Computed values

We ran DFT-PBEsol on a neutral S monovacancy (VS) (next to 1 Sr and 3 Y) in rhombohedral CaS₈SrY₄ (R3m) (28-atom supercell) and found that its theoretical widest gap near the Fermi level is 1.926 eV and its theoretical gap between filled and empty levels is 0.265 eV. We ran DFT-r2SCAN on N incorporated on the O sublattice (NO) (site 2 of 3) in trigonal Hf₂O₉Pb₃Sn (P3m1) (1 of 18 replaced) and found that its substitution energy is 5.27 eV. When tetragonal Al₂SiZr (I4/mmm) is calculated with PET-OMat-S (machine-learned potential), the lowest optical phonon at the zone centre (negative if imaginary) is 132.6 cm⁻¹. When Sr2MgBiP (Cmc21) is calculated with DFT (LDA) (remark: doubtful: it includes the strain energy of another functional's geometry), the formation energy is -1.00 eV/atom. When Hf4Zn2In5 (P2/m) is calculated with DFT-HSE06, the transverse speed of sound in a polycrystal is 2.433 km/s and the elastic Debye temperature is 293.2 K. When S incorporated on the B sublattice (SB) (site 3 of 3) in hP12-B₂W (1 of 32 replaced) is calculated with DFT-HSE06, the substitution energy is 3.24 eV. We ran DFT-r2SCAN on Li incorporated on the Pd sublattice (LiPd) in tetragonal P₂PdRhSr (I4̄m2) (1 of 5 replaced) and found that its lattice constant a is 4.165 Å, its lattice constant c is 9.825 Å, its mean distance from the doped site to its 4 nearest neighbours is 2.466 Å and its change in volume per atom is -0.049 %. We ran DFT (LDA) on a (110)-oriented cubic CoY₂Zn surface (Fm3̄m) (9.6 Å thick film) (remark: doubtful: it includes the strain energy of another functional's geometry) and found that its surface energy is 1.24 J/m2. Measurements on STi (P63/mmc) find a formation enthalpy of -63.4 kcal/mol (298 K). We ran optB86b-vdW on hexagonal STi (P6₃/mmc) (remark: doubtful: it includes the strain energy of another functional's geometry) and found that its formation energy is -1.63 eV/atom. When a (110)-oriented tetragonal Co₂Fe₃Pd surface (P4/mmm) (3.8 Å thick film) is calculated with DFT-PBEsol, the surface energy is 2.43 J/m2. We ran TM on the (100) surface of BaAu3Si (I4mm) (7.0 Å film) (remark: doubtful: it includes the strain energy of another functional's geometry) and found that its surface energy is 0.91 J/m2. When TiTa2NbMo4 (R-3m) is calculated with DFT-PBEsol, the density of states within about 0.2 eV of the Fermi level is 0.923 states/eV per atom, the shear modulus (Hill average) is 62.08 GPa, the Young's modulus (Hill average) is 170.7 GPa, the elastic constant C11 is 304.3 GPa, the elastic constant C12 is 182.7 GPa and the elastic constant C13 is 193.1 GPa. When a 2D slab of tetragonal ClLiO₂ (P4₂/ncm) (layer count 2) is calculated with PBEsol+D3(BJ), the electron affinity is 1.17 eV. When tetragonal AsBaGePd₂ (I4/mmm) is calculated with DFT-PBEsol, the elastic constant C44 is 47.16 GPa, the Poisson's ratio (Hill average) is 0.320, the longitudinal speed of sound in a polycrystal is 4.191 km/s, the transverse speed of sound in a polycrystal is 2.159 km/s and the elastic Debye temperature is 263.7 K. We ran DFT-HSE06 on a (001) film of La5RuTe4 (about 10 Å thick (on the ordered crystal's own axes)) and found that its work function is 3.32 eV. We ran PET-OMat-S+D3(BJ) (machine-learned potential) on BiSb3S2Se2Te2 (Pm) and found that its bulk modulus is 32 GPa. We ran DFT-r2SCAN on Li incorporated on the Pd sublattice (LiPd) in orthorhombic BPd₂ (Pnnm) (1 of 16 replaced) and found that its density of states within about 0.4 eV of the Fermi level is 0.250 states/eV per atom. We ran DFT-r2SCAN on a neutral Zn monovacancy (VZn) in triclinic CuO₈P₂Zn₂ (P1̄) (26-atom supercell) and found that its net spin moment of the cell is 0.000 μB and its largest spin moment on one atom is 0.000 μB. When tetragonal AuCaZn₃ (I4mm) is calculated with r2SCAN+SOC, the density of states within about 0.2 eV of the Fermi level is 0.438 states/eV per atom. When orthorhombic CuNbSn (Pnma) is calculated with BLYP, the density of states within about 0.4 eV of the Fermi level is 0.343 states/eV per atom. We ran DFT-r2SCAN on a neutral O vacancy (3-fold site) in In6ReO12 (R-3) (38-atom cell) (remark: doubtful) and found that its largest spin moment on one atom is 1.693 μB. When Cd incorporated on the Ca sublattice (CdCa) in tetragonal Ca₆Se₈Y (I4/mmm) (1 of 12 replaced) is calculated with DFT-r2SCAN, the density of states within about 0.4 eV of the Fermi level is 0.423 states/eV per atom. When Ba4Ta2O9 (P63/m) is calculated with DFT-HSE06 (remark: doubtful: it includes the strain energy of another functional's geometry), the formation energy is -3.10 eV/atom. We ran DFT-r2SCAN on a neutral Au monovacancy (VAu) (next to 6 Au, 2 Ga and 6 Mg) in monoclinic Au₆GaMg₅ (C2/m) (supercell size: 24 atoms, reference: pure elements) (remark: doubtful) and found that its formation energy is 0.77 eV. We ran optPBE-vdW on Au incorporated on the Pd sublattice (AuPd) (8-fold site) in tetragonal LaPd₄Sr₃ (P4/mmm) (1 of 16 replaced) and found that its density of states within about 0.4 eV of the Fermi level is 0.403 states/eV per atom. When a (112̄0)-oriented hexagonal BaCdOS surface (P6₃mc) (10.4 Å thick film) is calculated with HISS, the theoretical band gap is 3.65 eV. When a (110) thin film of Cu₂HfIn (thickness ≈ 9 Å, Co substituted for the outermost Cu) is calculated with DFT-HSE06 (remark: doubtful: the result may owe much to the strain of another method's geometry), the net magnetic moment is 0.30 μB/atom. We ran DFT-PBEsol on a neutral Li vacancy in Cs3Li2Br5 (Imm2) (30-atom cell) (remark: doubtful) and found that its net spin moment of the cell is 0.318 μB and its largest spin moment on one atom is 0.139 μB. When a 2D slab of monoclinic PdTa₂Te₆ (C2/m) (1-layer) is calculated with optPBE-vdW, the work function is 4.88 eV. We ran DFT-HSE06 on tetragonal Cu₄O₄SSe₃Y₄ (I4mm) and found that its hole mass (harmonic mean over directions) is 0.611 m_e and its energy of mixing from YCuOSe and YCuOS in the P4/nmm structure is 1.908 meV/atom. When rhombohedral C₃Cr₂NTi₂ (R3̄m) is calculated with DFT-PBEsol, the density of states within about 0.2 eV of the Fermi level is 0.446 states/eV per atom, the shear modulus (Hill average) is 189.6 GPa, the Young's modulus (Hill average) is 474.0 GPa, the elastic constant C11 is 573.4 GPa, the elastic constant C12 is 187.6 GPa and the elastic constant C13 is 190.8 GPa. We ran HLE16 on a (110)-oriented monoclinic In₂MnSe₆Zr₂ surface (C2/m) (10.9 Å thick film) and found that its net magnetic moment is 0.45 μB/atom.